Simulation summary

formula	space group	system	theory	remark	result
monoclinic ZrSnS2Se2	Pm	-	optB88-vdW	-	electronic DOS in a window of about ±0.2 eV centered on the Fermi energy 0.177 states/eV per atom
rhombohedral HfZrCN	R3m	(11-20) face, 8.1 Å thick layer	PBEsol	doubtful	electronic DOS in a window of about ±0.2 eV centered on the Fermi energy 0.282 states/eV per atom
monoclinic RuRh5	C2/m	(100) face, 22.7 Å thick layer	PBE	-	electronic DOS in a window of about ±0.2 eV centered on the Fermi energy 1.183 states/eV per atom
L12 TiCo3	Pm-3m	(111) surface, 4.1 Å film	PBEsol	doubtful	electronic DOS in a window of about ±0.2 eV centered on the Fermi energy 1.253 states/eV per atom; spin polarisation near the Fermi level -59.92 %; max. atomic spin moment m_s 1.297 Bohr magnetons
Pt3Ag2	C2/m	-	r2SCAN	-	electronic DOS in a window of about ±0.2 eV centered on the Fermi energy 0.742 states/eV per atom
monoclinic RuNiGe2	P2_1/m	(001) face, 18.9 Å thick layer	r2SCAN	-	electronic DOS in a window of about ±0.2 eV centered on the Fermi energy 0.367 states/eV per atom
rock-salt TiN	Fm-3m	(110) surface, 7.5 Å film	BLYP	-	electronic DOS in a window of about ±0.2 eV centered on the Fermi energy 0.563 states/eV per atom
delta-TiH2	Fm-3m	(110) surface, 14.1 Å film	LDA	-	electronic DOS in a window of about ±0.2 eV centered on the Fermi energy 0.566 states/eV per atom
Ba2YNbO6	-	(110)-oriented slab, around 9 angstroms thick, outermost oxygen swapped out for selenium	PBEsol	doubtful	electronic DOS in a window of about ±0.2 eV centered on the Fermi energy 0.406 states/eV per atom
orthorhombic LiTi2O4	Imm2	(010) face, 4.0 Å thick layer	PBEsol	-	electronic DOS in a window of about ±0.2 eV centered on the Fermi energy 0.465 states/eV per atom
trigonal CrNiTe2	P-3m1	(11-20) face, 8.0 Å thick layer	r2SCAN	doubtful	electronic DOS in a window of about ±0.2 eV centered on the Fermi energy 0.433 states/eV per atom; spin polarisation near the Fermi level -2.25 %; max. atomic spin moment m_s 3.461 Bohr magnetons
IrCo2	P-3m1	-	PBE	-	electronic DOS in a window of about ±0.2 eV centered on the Fermi energy 1.332 states/eV per atom; average band velocity magnitude at E_F 3.072 10⁵ m/s; spin polarisation near the Fermi level -25.71 %; G_H 128.9 GPa; aggregate Young's modulus Y (VRH) 327.3 GPa; c11 472.1 GPa
RuVO4	Cmmm	(100) surface, 6.5 Å film	optB88-vdW	-	electronic DOS in a window of about ±0.2 eV centered on the Fermi energy 0.460 states/eV per atom
Au	-	(110) face, 5.7 Å thick layer	PBE	-	electronic DOS in a window of about ±0.2 eV centered on the Fermi energy 0.345 states/eV per atom
Mn2As	-	(100)-oriented slab, around 7 angstroms thick, outermost manganese swapped out for copper	PBEsol	-	electronic DOS in a window of about ±0.2 eV centered on the Fermi energy 0.680 states/eV per atom; spin polarisation near the Fermi level 8.79 %; max. atomic spin moment m_s 3.244 Bohr magnetons
CdI2-type PtSe2	-	freestanding sheet, 3 layers thick	PBEsol	doubtful	electronic DOS in a window of about ±0.2 eV centered on the Fermi energy 0.185 states/eV per atom